Simulation summary

Formula  Space group  Case  Theory  Remark  Result
zinc-blende CdTe  F-43m  Re on Cd's site, net spin 4 μB at charge +1 and 5 μB at charge 0, in a metastable form at charge +1  HISS  such barriers missed their lab check, and real ones can be far lower  classical capture barrier from the configuration-coordinate curves (electron capture at charge +1) 0.54 eV; Marcus capture barrier (electron capture at charge +1) 0.61 eV; Marcus capture barrier (hole capture at charge 0) 0.03 eV
acidic Mo–O hydrolysis (cluster: MoO2(OH)-OMoO2OH, model for: MoO3, etchant: aq. H3O⁺)  -  no further explicit solvent waters, etchant at 1 M, hydrolysis pathway  LC-ωPBE-D3(BJ)/SMD//B3LYP-D4  this method missed its lab check; rough, as its top isn't a saddle; the metal has fewer neighbors than in many solids, so may react far more easily than its film; the metal may hold too few waters; with so few waters the barrier may be far off; ωB97M-V's barriers on metals are below measured ones; forms with a further bridge, which can be much lower, were left out  Gibbs energy barrier at 25 °C (largest rise from the reactants or any minimum reached first) 43.0 kJ/mol; log10 of the Eyring rate per bond in s⁻¹ (25 °C, 1 mol/L of etchant) 5.3
the aqueous cleavage of the Si-O bond of Si(OH)3-OB(OH)2 (a cluster model of borosilicate glass) by F⁻ with NH4⁺  -  3 further explicit waters, etchant at 1 mol/L, its parts already together, associative path  ωB97M-V/SMD//B3LYP-D4  this method missed its lab check; the change with temperature is unreliable  Gibbs energy barrier at 80 °C (largest rise from the reactants or any minimum reached first) 60.3 kJ/mol; log10 of the Eyring rate per bond in s⁻¹ (80 °C, 1 mol/L of preassociated etchant) 4.0
individual Zn atom on the (100) surface of Au  -  -  r2SCAN+rVV10  this method missed its lab check on metal adatoms  adsorption energy from the free atom (negative if bound) -2.066 eV
the gas-phase protolysis RhF6 + HCl → RhClF5 + HF  -  -  r2SCAN-D4//ωB97X-D3(BJ)  the same calculation in ωB97M-V missed its lab check on activation energies; DFT didn't confirm the whole path  transition-state enthalpy at 298 K (relative to the separated reactants, quartet path, step 2 of 2) 57.2 kJ/mol
theta-Al2O3  -  Hf_Al-Hf_Al complex, most stable configuration of each charge state  HSE06  not checked against measurements  transition level above valence band (+1/0) 5.22 eV; pressure coefficient of the transition level's height above the valence band (+1/0) -8 meV/GPa; pressure coefficient of the transition level's depth below the conduction band (+1/0) 53 meV/GPa
(CH3)2NNH2 adsorbed on NH-precovered Ir(111) with 7.8 NH per nm²  -  surface cell area 1.03 nm²  r2SCAN+rVV10//rev-vdW-DF2  the same calculation in rev-vdW-DF2 missed its lab check on clean surfaces; the layer has a lower arrangement that the search missed; it binds differently on the clean surface  change in adsorption energy from the clean surface (positive if weaker) 1.33 eV
substitutional Si on the Hf site near the interface of orthorhombic Hf0.5Zr0.5O2(100) on amorphous SiO2  -  at a depth of 0.1 Å in amorphous SiO2 from interface 1, 6-fold coordinated by O  HSE06  one site in one model; shallow levels aren't counted; includes a wider rearrangement of the stack  stable charge with the Fermi level at the VBM of orthorhombic Hf0.5Zr0.5O2 0.00 e; stable charge with the Fermi level at the CBM of orthorhombic Hf0.5Zr0.5O2 -2 e
Si  -  Bi_Si-N_i complex, total spin moment of 1 μB in the +1 charge state and 0 μB in the 0 charge state  DD-r2SCAN  such barriers missed their lab check, and real ones can be far lower  Marcus capture barrier (hole capture at charge 0) 0.00 eV
N-substituted GaSb (F-43m, 3.12% N occupancy on the Sb site, 5.5×10²⁰ cm⁻³)  -  without spin-orbit coupling, r2SCAN+rVV10 cell size and shape kept as before doping, periodically spaced neutral dopants  LAK on r2SCAN geometries  not checked against measurements; the doped cell is a semimetal; the conduction band edge is ill-defined  shift on doping of the lowest level into which the conduction band edge splits -0.901 eV; spectral weight of the lowest level into which the conduction band edge splits 36 %; shift on doping of the second-lowest level into which the conduction band edge splits 0.122 eV; spectral weight of the second-lowest level into which the conduction band edge splits 47 %; shift on doping of the third-lowest level into which the conduction band edge splits 1.282 eV; spectral weight of the third-lowest level into which the conduction band edge splits 7 %
substitutional Si replacing Hf at the monoclinic HfO2 (011) twin boundary  -  charge 0e, solute coverage 1/1.13 nm⁻²  DD-PBE0  not checked against measurements; the cut leaves faces that lie above the crystal's plain ones  Rice-Wang change in the work of separation per solute atom (negative if embrittling) (solute at its most stable site on either fracture surface) -0.15 eV
α-cristobalite SiO2(101) surface with 4.9 single silanol groups per nm²  -  band of the Si-O stretch of OH bonded to Si (mixed with the bend of OH bonded to Si; motion of the slab's own bonds; the lower in wavenumber of 2 such; 2 modes per cell) at the reacting site before the step O-MoOCl3* + H2O → O-MoOCl2(OH)* + HCl (earlier: MoOCl4 binds at O-H and loses Cl as HCl), cell area 1.6 nm²  r2SCAN+rVV10  not checked against measurements; less sure, as it couples to atoms that were held  infrared intensity (per cell, field normal to the surface) 16 km/mol
solid HfF4  C2/c  etch reaction HfF4(s) + 3 Hacnac(g) → HfF(acnac)3(g) + 3 HF(g) (acnac = 4-iminopent-2-en-2-olate)  rev-vdW-DF2//r2SCAN+rVV10  only r2SCAN+rVV10 has a lab check's verdict  overall reaction energy per atom removed 2.49 eV
hafnium zirconium oxide HfZrO4  Pc, #7  Mg_Hf-Ta_Hf complex, polar orthorhombic phase, Hf and Zr in alternate (001) planes, charge -2, spin 1/2, about C1 symmetry, nucleus: O with 1 Ta at 2.01 Å and 2 Zr at 2.07 to 2.15 Å, 2.01 Å from the atom with the most spin  PBEsol on HSE06 geometries  the sign means little, as η is near 1  quadrupole coupling eQVzz/h of ¹⁷O 1.16 MHz
regular C-C bond near the SiO2/4H-SiC interface (polar faces, model 4)  -  1.1 Å into the 4H-SiC from interface 1, the Si face, (0001), of 4H-SiC against SiO2, total charge 0, reaction: C-C + H2S → C-SH + H-C  r2SCAN+rVV10  one path at one site in one model; an end point may not be fully relaxed; more than one step, with one saddle converged; the path dips below its end; not checked against measurements  reverse barrier 1.54 eV
amorphous ternary oxide containing indium and gallium in a mole ratio of 1 to 5  -  Ga atom (bonded to 4 O; 3.95 Å from the defect) at an O vacancy (charge 0; the missing O was bonded to 1 In and 2 Ga; nearest metals Ga at 1.3 Å, Ga at 1.4 Å, In at 2.6 Å, Ga at 3.3 Å and In at 3.7 Å)  r2SCAN  not checked against measurements; a learned potential made the glass; with the core hole its sign may differ  initial-state Ga 1s binding-energy shift (relative to its element's mean in the defect-free film) 0.21 eV; initial-state Ga 1s binding-energy shift (relative to the same atom without the defect) 0.04 eV
6-coordinate surface site on α-AlF3(01-12)  -  reaction Al* + 3 F* + 2 SiBr4(g) → Al vacancy + AlFBr2(g) + 2 SiFBr3(g) at a top Al atom (originally bonded to 6 F), 1.92 nm² surface cell  rev-vdW-DF2//r2SCAN+rVV10  r2SCAN+rVV10 missed its lab check on which materials etch  overall reaction energy per atom removed 4.34 eV
4H-SiC  -  F_C-Ti_Si complex, most stable configuration of each charge state  DD-r2SCAN  not checked against measurements  transition level above valence band (+3/+1) 1.14 eV; pressure coefficient of the transition level's height above the valence band (+3/+1) -2 meV/GPa; pressure coefficient of the transition level's depth below the conduction band (+3/+1) 5 meV/GPa
a free-standing (101) film of 6 cation layers cut from rutile (P42/mnm) GeO2  -  in-plane lattice relaxed, with areas as cut, bare  r2SCAN+rVV10  not checked against measurements  surface energy (mean of both faces) 2.03 J/m2; energy relative to the bulk rutile (P42/mnm) phase 489.3 meV per cation; magnitude of the difference between its faces' vacuum levels 0.00 eV
amorphous mixed oxide of indium, gallium and zinc in the atomic proportions 1:2:1  -  Ga atom (with a share of the trapped electrons; neighbours O at 1.84, 1.85 and 2.04 Å; nearest metal In at 2.71 Å; 2.52 Å from the defect) at interstitial H (charge -1; as a hydroxyl; nearest metals Ga at 2.4 Å, Ga at 2.5 Å, In at 3.1 Å, Ga at 3.3 Å and Ga at 3.3 Å)  LAK ΔSCF on r2SCAN geometries  not checked against measurements; a learned potential made the glass; metals trap two of the electrons, and in HSE06 such forms are almost never as stable as charge +1; includes a lasting rearrangement of the glass; without the cell's charged background, about 0.2 eV higher per unit of positive charge  core-level Ga 2p binding-energy shift (relative to its element's mean in the defect-free film) -0.50 eV
amorphous mixed oxide of indium, gallium and zinc in the atomic proportions 2:1:2  -  O atom (bonded to 3 In and 1 Zn at 2.02 to 2.18 Å), defect-free, melt-quenched sample 7  r2SCAN with semicore states  such values missed their lab check; a learned potential made the glass  quadrupole coupling C_Q of ¹⁷O 1.76 MHz
amorphous InGaZnO4 (a-InGaZnO4)  -  In atom (bonded to 4 O; to 6 O without the defect; 2.84 Å from the defect) at interstitial H (charge +1; as a hydroxyl; nearest metals Ga at 2.5 Å, Ga at 2.5 Å, In at 2.8 Å, In at 2.8 Å and Ga at 3.2 Å)  LAK on r2SCAN geometries  such values missed their lab check, which had only other elements; a learned potential made the glass; includes a lasting rearrangement of the glass  quadrupole coupling C_Q of ¹¹⁵In -424 MHz
gallium nitride GaN  -  Ca_Ga-Fe_Ga complex, most stable configuration of each charge state  HSEsol  not checked against measurements  relaxation volume (charge 0) 9.9 Å³; slope of the formation energy with tensile biaxial strain in the (001) plane (charge 0) -251 meV/%; slope of the formation energy with tensile strain under uniaxial stress along [100] (charge 0, minimum over orientations) -89 meV/%; slope of the formation energy with tensile strain under uniaxial stress along [100] (charge 0, maximum over orientations) -82 meV/%
aluminum nitride AlN  -  Zn_Al-H_i complex, charge -1, spin 1/2, about Cs symmetry, nucleus: Al with 4 N at 1.88 to 1.91 Å and 1 H at 1.96 Å, 1.96 Å from the atom with the most spin, mean of 2 alike  r2SCAN on HSE06 geometries  this charge is never the stable one  quadrupole coupling eQVzz/h of ²⁷Al -1.86 MHz; net spin on the atom (in its Voronoi cell) 0.003 electrons